Simulation summary

| Crystal | Symmetry | System | Method | Remark | Result |
|---|---|---|---|---|---|
| Hf3NiGe2 | Pnma | (100) surface, 15.9 Å film | vdW-DF3-opt2 | - | electronic density of states near the Fermi level (within about 0.2 eV) 0.655 states/eV per atom |
| orthorhombic Al₃Ag | Pmmn, No. 59 | (001) face, 11.1 Å film | EAM (force field) | - | γ_surf 1.02 J/m^2 |
| Pb8S5Se3 | P-1 | neutral S vacancy (site 2 of 3), 32-atom cell, from the pure elements | HSE | doubtful: it includes the strain energy of another functional's geometry | ΔEf 2.30 eV |
| rhombohedral AuNb₃N | R-3m, No. 166 | Al atom occupying an Au lattice site, 1 in 7 | HSE | - | substitution energy E_sub -0.04 eV |
| In6Al2P5Sb3 | Pm | Ga substituting for In (site 5 of 6), 1 in 12 | r2SCAN+rVV10 | - | substitution energy E_sub 0.16 eV |
| orthorhombic Al₅Zn₂Sr | Immm, No. 71 | (010) face, 14.6 Å film | PET-OMAD-S (machine-learned potential) | - | γ_surf 0.80 J/m^2 |
| MnCo5Al4 | P4/mmm | neutral Co vacancy (site 1 of 3), 40-atom cell, from the pure elements | GGA-PBEsol | - | ΔEf 1.49 eV |
| Pd2InSb | P-6m2 | Sn substituting for In, 1 in 8 | HSE | - | electronic density of states near the Fermi level (within about 0.4 eV) 0.406 states/eV per atom |
| monoclinic Cd₃Mg₃SSe₅ | Cm, No. 8 | - | HLE17 | - | CBM effective mass 0.23 mₑ |
| trigonal TaTiGe | P31m, No. 157 | neutral Ta vacancy defect, 27-atom cell, from the pure elements | AM05 | doubtful: it includes the strain energy of another functional's geometry | ΔEf 2.39 eV |
| hexagonal ZnKP | P-6m2, No. 187 | (11-20) face, 6.0 Å film | r²SCAN | - | γ_surf 0.62 J/m^2 |
| PdNiGe | P4/nmm | Pb substituting for Pd, 1 in 8 | MS-B86bl | - | electronic density of states near the Fermi level (within about 0.4 eV) 0.402 states/eV per atom |
| trigonal Ni₂CoFe | P-3m1, No. 164 | - | MEAM (force field) | - | lowest ω_opt(Γ) (< 0 if imaginary) 95.38 cm-1 |
| trigonal ordered TiMoS₂.₅Te₁.₅ | P3m1, No. 156 | neutral Te vacancy defect (site 3 of 3), 36-atom cell | r2SCAN+rVV10 | - | mean radial shift ⟨Δr⟩ of the defect's first neighbours (negative if inward) -0.008 Å; largest host-atom relaxation distance 0.066 Å |
| CsNaPtAs2 | Cmcm | - | r²SCAN | - | volume 27.6 Å³ per atom |
| orthorhombic AlGa₂PAs₂ | Imm2, No. 44 | (010) face, 5.9 Å film | LDA | - | electron affinity 5.24 eV |